Simulation summary

[DFT-r2SCAN] intermetallic Mg2PdIn in P4/mmm: calculated band gap = 0.00 eV
[DFT-r2SCAN] intermetallic Ni2InAl in P6_3/mmc: resistivity times mean free path along worst axis = 11.5 ×10⁻¹⁶ Ω m²